First-principles data

* CaTi2S5 (space group C2): DFT-HSE06 mean electron effective mass 1.19 m_e
* InGa3Al2P6 (space group P3m1): WC mean electron effective mass 0.17 m_e
* B6NP5 (space group P3m1): DFT-r2SCAN mean electron effective mass 0.34 m_e
* potassium gallium scandium oxide (K₂GaScO₄) (space group No. 10): DFT-PBEsol mean electron effective mass 0.37 m_e
* magnesium cadmium zinc selenide (MgCd₃Zn₃Se₇) (space group No. 160): PBEsol+D3(BJ) mean electron effective mass 0.09 m_e
* rubidium indium oxide (RbInO₂) (space group No. 160): TM mean electron effective mass 0.29 m_e
* cesium potassium lead oxide (CsKPb₂O₃) (space group No. 5): vdW-DF3-opt2 mean electron effective mass 0.51 m_e
* scandium magnesium oxide (Sc₂MgO₄) (space group No. 160): DFT-r2SCAN mean electron effective mass 0.81 m_e
* BeMg₃Te₃S (space group No. 8): DFT-PBEsol mean electron effective mass 0.27 m_e
* In₂BAl₂Sb₅ (space group No. 44): DFT-r2SCAN (remark: doubtful: the gap is so narrow that the bands may be inverted) mean electron effective mass 0.06 m_e
* gold aluminum sulfide (AuAlS₂) (space group No. 49): rVV10 mean electron effective mass 0.36 m_e
* Na₂Hg₂TeSe (space group No. 12): DFT-PBEsol mean electron effective mass 0.29 m_e
* magnesium zinc selenide (MgZnSe₂) (space group No. 160): GLLB-SC mean electron effective mass 0.16 m_e
* MgCdGe₂P₄ (space group No. 82): BEEF-vdW mean electron effective mass 0.12 m_e
* BeZn₂SeTe₂ (space group No. 186): DFT (LDA) mean electron effective mass 0.13 m_e
* Zr₂Sn₃S₇Se₃ (space group No. 156): DFT (LDA) mean electron effective mass 0.53 m_e
* Ga2SnI6 (space group R3): rVV10 mean electron effective mass 0.41 m_e
* cesium rubidium beryllium phosphide (Cs₂Rb₂BeP₂) (space group No. 166): DFT-HSE06 mean electron effective mass 0.31 m_e
* Hf₂Sn₂Se₅S₃ (space group No. 8): rev-vdW-DF2 (remark: doubtful) mean electron effective mass 0.45 m_e
* Zn₂GaPN₄ (space group No. 82): r²SCAN+D4 mean electron effective mass 0.30 m_e
* strontium lanthanum tin oxide (SrLa₂SnO₆) (space group No. 146): DFT (LDA) mean electron effective mass 0.55 m_e
* lithium barium selenide (Li₂BaSe₂) (space group No. 139): PBEsol+D3(BJ) (remark: doubtful) mean electron effective mass 0.41 m_e
* aluminum vanadium oxide (AlVO₄) (space group No. 216): DFT-r2SCAN mean electron effective mass 3.45 m_e
* cesium gallium chloride (Cs₂GaCl₅) (space group No. 107): HLE16 mean electron effective mass 1.26 m_e